Calculations on the reaction O-Si(OEt)3* + H2O2 → O-Si(OEt)2(OOH)* + EtOH (co-reactant's ligand exchange; following O-H* + Si(OEt)4 → O-Si(OEt)3* + EtOH; the grafted Si is bonded to one O of the surface) on α-cristobalite SiO2(101) with 4.9 single silanols per nm² (1.63 nm² cell) with rev-vdW-DF2//r²SCAN+rVV10 (remark: not checked against measurements) yield an adsorption energy before reaction (negative if bound) of -0.65 eV, a reaction energy (from the separated reactants to the separated products) of 0.46 eV, a reaction energy (from the separated reactants to the separated products, at the best site found) of 0.10 eV, a reaction energy (from the separated reactants to the adsorbed products, before desorption) of -0.37 eV and a desorption energy of the gaseous product of 0.83 eV.